Computed values

substrate-free HfO2 film with a thickness of 5 cation layers, cut parallel to the (111) plane of the polar Pca21 crystal, polar axis c, with 1 × (O replaced by 2 Cl) on each face per 45 Å² cell by one-shot HSE06 on r2SCAN+rVV10 orbitals and geometries (remark: not checked against measurements; the k-mesh can miss a band edge) -> ionization energy at the positive polar face 6.62 eV, IP (P⁻ surface) 8.66 eV, depth of the conduction band minimum below the vacuum level of the positive polar face 2.52 eV, EA (negative polar face) 4.57 eV, calculated electronic band gap (counting any surface states) 4.09 eV
a free-standing (011) film of 4 cation layers cut from monoclinic (P21/c) ZrO2, bare by HSE06 on r2SCAN+rVV10 geometries (remark: this method missed its lab check; the k-mesh can miss a band edge) -> depth of the bulk valence band maximum below the average of the two surface vacuum levels 6.98 eV
a free-standing (110) film of 8 cation layers cut from tetragonal (P42/nmc) Hf0.5Zr0.5O2, indexed on a 3.6 × 3.6 × 5.2 Å cell, Hf and Zr in alternate planes, in-plane lattice relaxed, with areas as cut, bare by r2SCAN+rVV10 (remark: not checked against measurements; the k-mesh can miss a band edge) -> average ionization potential of the two surfaces 7.63 eV, depth of the conduction band minimum below the vacuum level, averaged over both faces 3.62 eV, calculated electronic band gap (counting any surface states) 4.01 eV